initially clean Al(110) with 1.1 O atoms added per nm², recoil ejection of O from the surface, PKA: outermost O with 3 O–Al bonds to the surface, E_PKA = 9.075 eV, direction: outward normal, cell: 0.90 nm², temperature: 0 K, one trajectory by r2SCAN molecular dynamics => gain in potential energy (at 64.16 fs) 7.50 eV, gain in potential energy (at 82.97 fs) 7.78 eV
gaseous IrOBr4, name: tetrabromooxoiridium by binary-encounter-Bethe (BEB) theory on G0W0 levels//ωB97X-D3(BJ) (remark: not checked against measurements) => electron-impact ionization rate coefficient (Maxwellian electrons, kT = 2 eV) 8e-16 m³/s, electron-impact ionization rate coefficient (Maxwellian electrons, kT = 3 eV) 6.4e-15 m³/s, electron-impact ionization rate coefficient (Maxwellian electrons, kT = 5 eV) 3.9e-14 m³/s, electron-impact ionization rate coefficient (Maxwellian electrons, kT = 10 eV) 1.9e-13 m³/s
the reaction Pt(CH3)3Cp(g) + 8 N2H4(g) → Pt(s) + 8 HCN(g) + 7 H2(g) + 8 NH3(g) by rev-vdW-DF2 (remark: this method missed its lab check, putting depositions too far uphill) => electronic reaction energy 1.17 eV, reaction free energy with each gas at 1 bar (200 °C) -10.47 eV, reaction free energy with each gas at 1 bar (300 °C) -12.42 eV, reaction free energy with each gas at 1 bar (400 °C) -14.39 eV
amorphous In-Zn-O with In:Zn = 1:2, O atom (bonded to 1 In and 2 Zn; to 2 In and 2 Zn without the defect; 1.78 Å from the defect) at an O vacancy holding two H (charge +2; as one H on metal and a hydroxyl; the missing O was bonded to 2 In and 1 Zn; nearest metals Zn at 1.9 Å, In at 2.0 Å, In at 2.0 Å, In at 3.2 Å and Zn at 3.9 Å) by DFT (r2SCAN) (remark: not checked against measurements; a learned potential made the glass; without the cell's charged background, about 0.2 eV higher per unit of positive charge; with the core hole its sign may differ) => initial-state O 1s binding-energy shift (relative to its element's mean in the defect-free film) -0.12 eV, initial-state O 1s binding-energy shift (relative to the same atom without the defect) -0.22 eV